Computed values

We ran r2SCAN with HSE06 band edges on a F-on-S antisite defect in tetragonal AcFS in P4/nmm, no. 129 and found that its (+1/0) CTL above the VBM is 2.89 eV and its (+1/0) CTL below the CBM is 0.02 eV.
When a Se monovacancy in monoclinic GeIrSe in P2$_1$, no. 4 (2a (0.15, 0.75, 0.62)) is calculated with r2SCAN with HSE06 band edges (remark: further charges may be stable), the number of unpaired electrons per defect of charge 0 is 0.00, the number of unpaired electrons per defect of charge -1 is 1 and the number of unpaired electrons per defect of charge -2 is 0.00.
We ran hybrid DFT (HSE06) on an Al interstitial in orthorhombic Al$_4$CaS$_7$ in Pmn2$_1$, no. 31 (remark: further charges may be stable) and found that its (+3/+2) CTL above the VBM is 0.93 eV, its (+3/+2) CTL below the CBM is 3.59 eV, its (+2/+1) CTL above the VBM is 2.05 eV, its (+2/+1) CTL below the CBM is 2.47 eV, its (+1/-1) CTL above the VBM is 3.78 eV and its (+1/-1) CTL below the CBM is 0.74 eV.
We ran DFT (r2SCAN) on the layered perovskite MoO$_4$Sr$_2$(101) surface (a half-occupied layer of O termination above Sr) and found that its specific surface energy is 1.25 J/m².
When an Ag-on-In antisite defect in tetragonal AgInS$_2$ is calculated with r2SCAN with HSE06 band edges (remark: further charges may be stable), the number of unpaired electrons per defect of charge +1 is 1, the number of unpaired electrons per defect of charge -1 is 1 and the number of unpaired electrons per defect of charge -2 is 0.00.
We ran DFT (r2SCAN) on the orthorhombic AsGaO$_4$(001) surface in C222$_1$, no. 20 (a half-occupied layer of Ga termination above O) and found that its specific surface energy is 1.23 J/m².
We ran r2SCAN with HSE06 band edges on Ba on Au's site in AuInS in P21/c (in the growth that favours it most) (remark: further charges may be stable) and found that its E$_{form}$ (E$_F$ at midgap) is 3.54 eV.
We ran DFT (r2SCAN) on the monoclinic BaHf$_2$O$_5$(010) surface in C2/m, no. 12 (BaHf$_2$O$_5$ termination above BaHf$_2$O$_5$, from the bulk band edges) and found that its CBM depth below vacuum is 1.06 eV.
When the rock-salt LaSb(100) surface in Fm$\bar{3}$m, no. 225 (LaSb termination above LaSb) is calculated with r2SCAN+rVV10, the out-of-plane displacement of outer lanthanum atoms (positive away from the slab centre) is -0.09 Å and the out-of-plane displacement of outer antimony atoms (positive away from the slab centre) is 0.03 Å.
We ran hybrid DFT (HSE06) on an In monovacancy complexed with a P-on-In antisite defect in cubic InP in F$\bar{4}$3m, no. 216 (remark: P_In–v_In(+1) can rearrange into a lower defect; P_In–v_In can rearrange into a lower defect; v_In(0) can rearrange into a lower defect; the host may rearrange around v_In(0); v_In can rearrange into a lower defect) and found that its association energy (Fermi energy at the valence band edge, positive means attraction) is 0.47 eV.
When a Zn monovacancy in orthorhombic HgSe$_2$Zn in Pna2$_1$, no. 33 (defect formation energy minimized over growth conditions) is calculated with r2SCAN+rVV10 with HSE06 band edges, the formation energy in the +4 charge state with the Fermi level at the valence band maximum is 1.66 eV, the formation energy in the +3 charge state with the Fermi level at the valence band maximum is 1.36 eV, the formation energy in the +2 charge state with the Fermi level at the valence band maximum is 1.01 eV, the formation energy in the +1 charge state with the Fermi level at the valence band maximum is 1.54 eV, the formation energy in the 0 charge state with the Fermi level at the valence band maximum is 1.34 eV and the formation energy in the -1 charge state with the Fermi level at the valence band maximum is 1.79 eV.
When the (40-1) surface of C4H5LiO2 in C2/c (ending in H (out of H2C) over HC (out of H2C) and LiH2C2O, from the bulk band edges) is calculated with r2SCAN+rVV10, the CBM depth below vacuum is 2.30 eV.